otherwise H-covered Si(110), band of the antisymmetric deformation of CH3 bonded to Ge (2 modes per cell) at the reacting site before the step CH3* + H* → CH4(g) (at two bonded surface atoms (Ge-CH3 and Ge-H)), 1.3 nm² cell by GGA-PBEsol (remark: not checked against measurements) -> infrared intensity I_⊥ (per cell, field perpendicular to the surface plane) 3.7 km/mol
hydroxylated α-cristobalite SiO2(101) (single silanols, 4.9 OH/nm²), band of the Hf-N stretch of N bonded to two C and Hf (mixed with the rock of CH3 bonded to N; symmetric N-C stretch of CH3 bonded to N; one mode per cell) at the reacting site after the step O-Hf(C5H5)(NMe2)2* → O-HfH(C5H5)(NMe2)* + MeN=CH2 (earlier: HfCp(NMe2)3 binds at O-H and loses NMe2 as HNMe2), simulation cell of 1.6 nm² by r2SCAN+rVV10 (remark: not checked against measurements; the product may have lower forms) -> infrared intensity I_⊥ (per cell, field perpendicular to the surface plane) 2.1 km/mol
clean Si0.5Ge0.5(001)-2×1, band of the rock of SiH3 bonded to Si (2 modes per cell) at the reacting site after the step Si2H6(g) → Si2H5* + H* (at the two atoms of one dimer (bare Si and bare Si)), simulation cell of 2.5 nm² by GGA-PBEsol (remark: not checked against measurements; the product may have lower forms) -> infrared intensity I_⊥ (per cell, field perpendicular to the surface plane) 6.3 km/mol
Ru(0001), with a quarter layer of O in hcp hollows (2×2), band of the Zn-C stretch of CH2 bonded to C and Zn (one mode per cell) at the reacting site after the step ZnEt2 → ZnEt* + Et*, 1.0 nm² cell by r2SCAN+rVV10 (remark: not checked against measurements; the product may have lower forms) -> infrared intensity I_⊥ (per cell, field perpendicular to the surface plane) 6.0 km/mol
surface-hydroxylated α-Al2O3(0001) with bridge-bonded OH at an areal density of 15.3 nm⁻², band of the Al-O stretch of OH bonded to two Al and Ru (2 modes per cell) at the reacting site after the step O-H* + Ru(EtCp)2 → O-Ru(EtCp)* + EtCpH, simulation cell of 1.4 nm² by GGA-PBEsol (remark: not checked against measurements; the product may have lower forms; less sure, as it couples to atoms that were held; rough, from few k-points) -> in-plane IR intensity per cell (x + y) 590 km/mol
bare InP(110) surface, band of the Mo-P stretch of P bonded to three In and Mo (mixed with the motion of the slab's own bonds; one mode per cell) at the reacting site after the step MoO2Cl2 → MoO2Cl* + Cl*, simulation cell of 1.5 nm² by GGA-PBEsol (remark: not checked against measurements; the product may have lower forms) -> infrared intensity I_⊥ (per cell, field perpendicular to the surface plane) 4.4 km/mol
β-Si3N4(0001) with 6.0 NH2/nm² and 6.0 NH/nm², band of the C-C stretch of CH3 bonded to C (mixed with the antisymmetric Si-N stretch of NH bonded to two Si; the higher in wavenumber of 2 such; one mode per cell) at the reacting site after the step Ru(dmbd)(CO)3 → Ru(dmbd)(CO)2* + CO (dmbd = 2,3-dimethylbutadiene), simulation cell of 1.5 nm² by r2SCAN+rVV10 (remark: not checked against measurements; the product may have lower forms) -> infrared intensity I_⊥ (per cell, field perpendicular to the surface plane) 3.7 km/mol
amorphous InGaZnO4 surface with 6.9 OH groups per nm², band of the bend of OH bonded to two Zn (the lower in wavenumber of 2 such; one mode per cell) at the reacting site after the step O-H* + HfCl4 → O-HfCl3* + HCl, simulation cell of 1.2 nm² by GGA-PBEsol (remark: not checked against measurements; one small patch, and a learned potential made the glass; the product may have lower forms; rough, from few k-points) -> in-plane IR intensity per cell (x + y) 21 km/mol